Computed values

GGA-PBEsol predicts that As3B5PSb in R3m, #160 has a calculated smallest direct gap of 1.521 eV.